Ra3Mo2O6N2 [R-3m] was studied in DFT-r2SCAN, where its absolute value of the nuclear quadrupole coupling constant of oxygen equals 2.62 MHz, its highest NQR transition frequency for O equals 0.787 MHz, its principal EFG component V<sub>zz</sub> at the N site equals -3.10 ×10²¹ V/m², its η of the EFG at N equals 0.00, its absolute value of the nuclear quadrupole coupling constant of nitrogen equals 1.53 MHz and its highest NQR transition frequency for N equals 1.15 MHz.